Computed values

Sb_3/ML-WS2 (ML = monolayer), lowest-energy geometry found, no chemical reaction with the support / PBEsol (remark: the same calculation in r2SCAN+rVV10 missed its lab check; a much lower form may have been missed) / cluster binding energy per atom vs. separated adatoms on the surface (positive = bound) 1.96 eV / reaction energy for cluster(N) → cluster(N−1) + isolated adatom, all adsorbed 2.63 eV / per-atom atomisation energy of the adsorbed cluster into gas-phase atoms, leaving the clean slab 2.15 eV
Sn_Nb defect at the (11-20) 180° domain wall in R3c LiNbO3, Y wall, defect charged -1, at (0, 0, 0) of the rhombohedral cell of the unpolarized parent, 82 Å² of wall for each defect / PBEsol on r2SCAN+rVV10 geometries (remark: not checked against measurements; uncorrected for its images' field, which can attract the wall) / activation energy for the domain wall to step through the defect (easier direction) 0.108 eV / Eb (wall step through the defect, harder direction) 0.110 eV / overall activation energy for the domain wall to cross the defect, easier direction 0.287 eV / largest overall uphill energy for the domain wall to get past the defect, harder of the two directions 0.288 eV
HfO2 (space group Pca21), interstitial B, in the lowest form on its migration path / PBEsol (remark: a rival form or path lies close; not checked against measurements) / Ω_rel for q = +3 with EF at the valence-band maximum 7.9 Å3 / relaxation volume at charge +3, Fermi level at the bottom of the conduction band 13.4 Å3
nitrogen-on-oxygen substitutional defect in amorphous indium-gallium-zinc oxide (In:Ga:Zn molar ratio of 1:3:2), charge +1, as N bonded to an O, with O bonded to Zn at 2.04 Å, In at 2.34 Å, and N bonded to Ga at 1.86 Å, Ga at 1.95 Å, Zn at 2.03 Å / r2SCAN (remark: a learned potential made the glass) / O-N bond length 1.493 Å / harmonic frequency of the defect's highest localized mode with the host clamped 822 cm^-1 / Bader charge q_Bader of that O -0.83 e / Bader charge q_Bader of that N -0.93 e
low-quartz SiO2 (0001) surface covered with geminal silanols at 9.7 OH groups per nm², etch step (*O)SiCl3 + HCl(g) + H2O(g) → *OH + H2O(g) + SiCl4(g) (HCl breaking the last Si-O back bond, with H2O as the proton's relay; once the site has reacted with 1 HCl), simulation cell of 1.44 nm² / HSE06-D3(BJ)//r2SCAN+rVV10 (remark: not checked against measurements; a lower adsorbed state, with the proton already passed, may exist) / energy of co-adsorption of both molecules prior to reaction (exothermic negative) -0.95 eV
amorphous multicomponent oxide with In, Ga and Zn cations in a mole ratio of 5:1:3, Zn atom (bonded to 4 O; 2.42 Å from the defect) at interstitial H (charge -1; as a hydroxyl; nearest metals Zn at 2.4 Å, Ga at 2.5 Å, In at 2.6 Å, In at 2.7 Å and In at 2.8 Å) / r2SCAN (remark: such values missed their lab check; a learned potential made the glass; metals trap two of the electrons, and in HSE06 such forms are almost never as stable as charge +1) / QCC C_Q for Zn-67 23.5 MHz / EFG asymmetry parameter η 0.33
clean TiN(100), reaction SiH3(NSi2H6) → SiH3* + NSi2H6*, in-plane cell area 1.16 nm², pressure of the gas 10 Pa / transition-state theory on rev-vdW-DF2//r2SCAN+rVV10 (remark: this method missed its lab check on sticking probabilities; from a constrained structure, not a true saddle; with estimated vibrations) / log10 of the rate constant from the adsorbed state in s⁻¹ at 250 °C 12.9
AuGa2 (space group Fm-3m) / RPBE (remark: not checked against measurements) / ballistic conductance per unit area across the (001) plane 0.684 ×10¹⁵ S/m² / ballistic conductance per unit area across the (110) plane 0.717 ×10¹⁵ S/m² / ballistic conductance per unit area across the (111) plane 0.740 ×10¹⁵ S/m² / ballistic conductance per area, mean over all planes 0.715 ×10¹⁵ S/m²